LDA run on ZrSb (space group Cmcm, #63), (010) surface, thickness t = 10.4 Å (remark: doubtful: it includes the strain energy of another functional's geometry) finished: specific surface energy = 1.14 J/m^2
PET-MAD-S 1.6 (machine-learned potential) run on Nb16Mg2C9 (space group C2/m, #12), middle dopant–dopant configuration finished: E_int of the pair (< 0 for attraction) = 0.000 eV
HSE06+D3(BJ) run on BiSbOS2 (space group P4/nmm, #129) finished: heat of formation = -0.73 eV/atom
HISS run on Mo3S2Se4 (space group Cm, #8) finished: calculated minimum direct energy gap = 2.004 eV, reciprocal of the direction-averaged inverse hole effective mass = 0.741 m0
r²SCAN+SOC run on Mg2Ir3Sb (space group P-3m1), (10-10) surface, 15.3 Å film (remark: doubtful: it includes the strain energy of another functional's geometry) finished: specific surface energy = 1.56 J/m^2
HSEsol run on Mg2ZrRh (space group F-43m), neutral Mg vacancy (next to 4 Mg and 4 Zr), 32-atom cell finished: density of states within about 0.4 eV of the Fermi energy = 0.554 states/eV per atom
PBEsol run on Bi2Ca3Sr2O2 (space group P-4m2, #115) finished: V/N = 25.6 Å3/atom
LDA run on GeSeTe (space group Pmm2, #25), 2D sheet, 3 ML (remark: doubtful) finished: E_vac − E_F = 4.50 eV
HSE06+D3(BJ) run on SnTiHf2Te6S2 (space group P2/m, #10) finished: calculated band-gap energy = 0.00 eV
HSE06 run on Sr4Ca2SnGeTe8 (space group C2/m) finished: mean bond length at the Sn site for 6-fold coordination = 3.202 angstrom, mean bond length at the Ge site for 6-fold coordination = 3.121 angstrom
PET-OMat-S (machine-learned potential) run on In3Se2S2 (space group C2/m, #12), (010) surface, thickness t = 9.6 Å finished: specific surface energy = 0.25 J/m^2
r²SCAN+D3(BJ)-ATM run on BiMg5 (space group R32, #155), (10-10) surface, thickness t = 9.6 Å (remark: doubtful: it includes the strain energy of another functional's geometry) finished: specific surface energy = 0.72 J/m^2